Computed values

PBE+D3(BJ) gives Ge3Si2C [Imm2] (at 15 GPa) a density of electronic states g(E) within roughly 0.2 eV on either side of the Fermi level of 0.113 states/eV per atom.